Simulation summary

Q: What does r2SCAN give for the (0001) facet of hexagonal ZnAl<sub>3</sub>As<sub>4</sub> [P6<sub>3</sub>mc] (alternate slab termination)?
A: The surface energy is 0.93 J/m².